HISS run on Nb2Mn3Pt (R-3m) finished: N(E) within ~0.4 eV of E_F = 0.564 states/eV per atom
GGA-PBEsol run on L12 NbCo3 (Pm-3m) finished: N(E) within ~0.4 eV of E_F = 1.070 states/eV per atom
BEEF-vdW run on Fe11Si5 (Pm-3m), tin at the iron position (Sn(Fe)) (next to 8 Fe), x_Sn = 9.09% finished: N(E) within ~0.4 eV of E_F = 0.664 states/eV per atom, electron spin polarization in an energy window around E_F = 32.75 %, net μ_spin per cell = 8.314 Bohr magnetons, highest spin moment of any atom = 2.718 Bohr magnetons
r²SCAN run on NaOsO3 (Pnma), (100) surface, 8.0 Å film finished: N(E) within ~0.4 eV of E_F = 0.575 states/eV per atom
HSE run on Mn2Ni3Si (P63/mmc), germanium at the silicon position (Ge(Si)), on 1 of 6 sublattice sites finished: N(E) within ~0.4 eV of E_F = 0.322 states/eV per atom, electron spin polarization in an energy window around E_F = 4.14 %, net μ_spin per cell = 56.49 Bohr magnetons, highest spin moment of any atom = 4.246 Bohr magnetons
r2SCAN+D3(BJ)-ATM run on SiSn (I-4m2), germanium at the tin position (Ge(Sn)) (next to 4 Sn), x_Ge = 10% finished: N(E) within ~0.4 eV of E_F = 0.049 states/eV per atom
AM05 run on La5Si3O (P63/mcm), sulfur at the oxygen position (S(O)), on 1 of 4 sublattice sites finished: N(E) within ~0.4 eV of E_F = 0.669 states/eV per atom
GGA-PBEsol run on Sc5GaTe4 (I4/m), neutral vacancy on the tellurium sublattice (V(Te)), 30 atoms per supercell finished: N(E) within ~0.4 eV of E_F = 0.538 states/eV per atom
GGA-PBEsol run on GeSiC (P-3m1), neutral Si-on-C antisite, 24-atom cell finished: N(E) within ~0.4 eV of E_F = 0.139 states/eV per atom
HSE run on Y3Fe2Ge7 (P2/m), neutral vacancy on the germanium sublattice (V(Ge)) (site 2 of 4), 24 atoms per supercell finished: N(E) within ~0.4 eV of E_F = 0.364 states/eV per atom, electron spin polarization in an energy window around E_F = -11.63 %, net μ_spin per cell = 9.724 Bohr magnetons, highest spin moment of any atom = 2.665 Bohr magnetons
vdW-DF-C09 run on α-TiAu finished: N(E) within ~0.4 eV of E_F = 0.595 states/eV per atom
r²SCAN run on Ni2In3 (P-3m1) finished: N(E) within ~0.4 eV of E_F = 0.332 states/eV per atom